Simulation summary

Sr2Ir2Ga3 [C2/m] was studied in r²SCAN, where its states at Fermi level with spin-orbit coupling equals 0.45 per eV per atom.
Within r²SCAN, Pd7InSb2P2 [I4/mmm, No. 139] is found to have a states at Fermi level with spin-orbit coupling of 0.32 per eV per atom.
Y2Pd3Au3 [R32, No. 155] was studied in r²SCAN, where its states at Fermi level with spin-orbit coupling equals 0.49 per eV per atom.
Within r²SCAN, AuZnIn [F-43m, No. 216] is found to have a states at Fermi level with spin-orbit coupling of 0.34 per eV per atom.